Relaxed structures from a DFT study of HfCp2Cl2 adsorbed on Ru(0001), with a full layer of H in fcc hollows

They can include metastable forms and reference structures, such as a clean host or a free molecule. Learned potentials proposed many of the starting structures, and made any amorphous part.

A slab (C10Cl2H26HfRu64), relaxed in r2SCAN+rVV10 with the first 32 atoms held:
103
Lattice="10.788 0 0 -5.394 9.3427 0 0 0 28" pbc="T T F"
Ru 0 1.557 5
Ru 2.697 1.557 5
Ru 5.394 1.557 5
Ru 8.091 1.557 5
Ru -1.349 3.893 5
Ru 1.349 3.893 5
Ru 4.045 3.893 5
Ru 6.743 3.893 5
Ru -2.697 6.229 5
Ru 0 6.229 5
Ru 2.697 6.229 5
Ru 5.394 6.229 5
Ru -4.045 8.564 5
Ru -1.349 8.564 5
Ru 1.349 8.564 5
Ru 4.045 8.564 5
Ru 1.349 0.779 7.126
Ru 4.045 0.779 7.126
Ru 6.743 0.779 7.126
Ru 9.44 0.779 7.126
Ru 0 3.114 7.126
Ru 2.697 3.114 7.126
Ru 5.394 3.114 7.126
Ru 8.091 3.114 7.126
Ru -1.349 5.45 7.126
Ru 1.349 5.45 7.126
Ru 4.045 5.45 7.126
Ru 6.743 5.45 7.126
Ru -2.697 7.786 7.126
Ru 0 7.786 7.126
Ru 2.697 7.786 7.126
Ru 5.394 7.786 7.126
Ru 0.006 1.554 9.235
Ru 2.701 1.554 9.237
Ru 5.399 1.555 9.231
Ru 8.096 1.555 9.231
Ru -1.344 3.89 9.231
Ru 1.354 3.891 9.233
Ru 4.051 3.889 9.23
Ru 6.748 3.89 9.233
Ru -2.692 6.225 9.23
Ru 0.005 6.225 9.233
Ru 2.702 6.225 9.231
Ru 5.4 6.225 9.229
Ru -4.04 8.563 9.234
Ru -1.343 8.562 9.232
Ru 1.354 8.562 9.232
Ru 4.05 8.561 9.23
Ru 1.356 0.775 11.341
Ru 4.054 0.774 11.338
Ru 6.748 0.776 11.337
Ru 9.449 0.774 11.335
Ru 0.009 3.111 11.338
Ru 2.705 3.11 11.338
Ru 5.401 3.108 11.338
Ru 8.099 3.111 11.338
Ru -1.341 5.444 11.337
Ru 1.357 5.446 11.338
Ru 4.053 5.443 11.337
Ru 6.752 5.443 11.335
Ru -2.687 7.784 11.334
Ru 0.008 7.782 11.338
Ru 2.703 7.781 11.335
Ru 5.402 7.785 11.336
H -1.335 2.331 12.37
H 4.05 2.326 12.376
H 6.754 2.33 12.375
H 1.358 2.358 12.365
H -2.688 4.667 12.378
H 0.01 4.667 12.374
H 2.711 4.669 12.376
H 5.401 4.665 12.372
H -4.038 7.01 12.356
H -1.336 7 12.37
H 1.36 7.004 12.375
H 4.059 6.997 12.365
H -2.666 9.323 12.368
H 0.013 9.336 12.376
H 2.702 9.334 12.365
H 5.384 9.318 12.372
H 9.43 0.971 14.363
H -2.854 7.661 14.396
H 5.617 6.313 14.466
H 3.499 7.696 14.58
Cl 1.521 0.995 15.006
C 9.233 0.438 15.281
C 6.222 6.582 15.319
C -3.331 7.266 15.279
C 3.585 8.397 15.397
Hf -4.979 8.757 16.46
C 9.257 0.995 16.579
C -2.863 7.412 16.603
C 5.942 6.275 16.678
H 9.48 2.022 16.825
C 3.424 8.102 16.779
H -1.974 7.942 16.907
H 5.089 5.723 17.039
H 3.187 7.137 17.198
C -3.794 6.784 17.465
C 3.587 9.302 17.501
Cl 1.134 0.38 18.532
H -3.727 6.742 18.541
H 8.949 0.062 18.574

A slab (C10Cl2H26HfRu64), relaxed in r2SCAN+rVV10 with the first 32 atoms held:
103
Lattice="10.788 0 0 -5.394 9.3427 0 0 0 28" pbc="T T F"
Ru 0 1.557 5
Ru 2.697 1.557 5
Ru 5.394 1.557 5
Ru 8.091 1.557 5
Ru -1.349 3.893 5
Ru 1.349 3.893 5
Ru 4.045 3.893 5
Ru 6.743 3.893 5
Ru -2.697 6.229 5
Ru 0 6.229 5
Ru 2.697 6.229 5
Ru 5.394 6.229 5
Ru -4.045 8.564 5
Ru -1.349 8.564 5
Ru 1.349 8.564 5
Ru 4.045 8.564 5
Ru 1.349 0.779 7.126
Ru 4.045 0.779 7.126
Ru 6.743 0.779 7.126
Ru 9.44 0.779 7.126
Ru 0 3.114 7.126
Ru 2.697 3.114 7.126
Ru 5.394 3.114 7.126
Ru 8.091 3.114 7.126
Ru -1.349 5.45 7.126
Ru 1.349 5.45 7.126
Ru 4.045 5.45 7.126
Ru 6.743 5.45 7.126
Ru -2.697 7.786 7.126
Ru 0 7.786 7.126
Ru 2.697 7.786 7.126
Ru 5.394 7.786 7.126
Ru 0.006 1.555 9.232
Ru 2.703 1.555 9.233
Ru 5.399 1.555 9.233
Ru 8.096 1.554 9.23
Ru -1.343 3.89 9.231
Ru 1.354 3.891 9.233
Ru 4.051 3.89 9.233
Ru 6.747 3.891 9.233
Ru -2.693 6.226 9.231
Ru 0.005 6.226 9.232
Ru 2.702 6.226 9.234
Ru 5.4 6.226 9.23
Ru -4.04 8.56 9.232
Ru -1.344 8.561 9.233
Ru 1.354 8.561 9.233
Ru 4.051 8.561 9.232
Ru 1.358 0.776 11.335
Ru 4.052 0.775 11.339
Ru 6.75 0.775 11.338
Ru 9.447 0.775 11.336
Ru 0.007 3.11 11.335
Ru 2.707 3.11 11.336
Ru 5.4 3.111 11.339
Ru 8.099 3.11 11.335
Ru -1.339 5.445 11.336
Ru 1.357 5.447 11.336
Ru 4.053 5.445 11.339
Ru 6.748 5.447 11.338
Ru -2.69 7.78 11.339
Ru 0.009 7.78 11.339
Ru 2.705 7.779 11.339
Ru 5.403 7.779 11.337
H -1.333 2.326 12.371
H 1.356 2.328 12.36
H 4.058 2.327 12.377
H 6.75 2.329 12.37
H -2.69 4.664 12.365
H 0.004 4.666 12.364
H 2.714 4.671 12.367
H 5.404 4.665 12.376
H -4.035 7.002 12.378
H -1.339 6.997 12.376
H 1.361 7.005 12.377
H 4.055 7.002 12.376
H -5.387 9.336 12.362
H -2.684 9.336 12.371
H 0.012 9.339 12.373
H 2.709 9.34 12.374
H 1.404 1.011 14.342
H -1.253 4.864 14.441
H 8.209 2.535 14.478
H 9.584 0.437 14.581
Cl 1.436 3.878 15.074
C 0.885 0.791 15.262
C 8.469 3.133 15.339
C -1.646 4.374 15.318
C 10.295 0.516 15.39
Hf -0.145 2.728 16.488
C 1.457 0.798 16.554
C -1.512 4.827 16.648
C 8.158 2.832 16.694
C 10.018 0.329 16.773
H 2.483 1.033 16.792
H 7.617 1.968 17.043
H -0.994 5.718 16.967
H 9.062 0.07 17.2
C 0.437 0.492 17.483
C -2.136 3.881 17.496
H 0.553 0.443 18.554
Cl 0.788 3.411 18.586
H -2.184 3.934 18.571
